HSE06-D3(BJ)//r2SCAN+rVV10 predicts that the reaction O-H* + CoCp2 → O-Co(C5H5)* + CpH (CoCp2 = bis(cyclopentadienyl)cobalt) on amorphous HfO2 with 6.7 OH per nm² (1.19 nm² cell) (remark: r2SCAN+rVV10 missed its lab check on barriers; a spin crossing wasn't calculated; its electronic state is in doubt; one patch of a glass that a learned potential made) has a reaction barrier from the adsorbed state of 1.55 eV and an apparent barrier (transition state vs. separated reactants) of 0.28 eV.